DFT results

Task: estimate the RPBE result for a Ga dangling bond (backed by two Sb and one O) near the interface of Al2O3 on Ga-terminated GaSb(001) (0.2 Å into the GaSb from interface 1, the upper cation-terminated (001) face of GaSb against Al2O3, total charge 0, reaction: Ga• + H2O → Ga-OH + H) (remark: one path at one site in one model; more than one step, with one saddle converged; the released atom ends up bonded, not free; not checked against measurements).
Answer: energy of the transition state relative to the neutral dangling bond alone and H2O in the gas 1.38 eV